Simulation summary

rhombohedral ordered Mg₀.₄Cd₀.₆S [R3̄m]; r2SCAN; mean atomic volume 19.3 Å³ per atom
beta-Cu2HgI4 [I-42m], -3% uniaxial strain along [001]; GFN1-xTB (tight binding); frequency of the lowest Γ-point optical mode (negative values denote imaginary frequencies) 55.38 cm^-1
monoclinic CsGeF₃ [P2₁/m]; r2SCAN (remark: doubtful: two programs disagree under PBEsol); conduction-band effective mass 2.82 m0
rhombohedral Nb₃MoS₈ [R3m]; rVV10; frequency of the lowest Γ-point optical mode (negative values denote imaginary frequencies) 77.00 cm^-1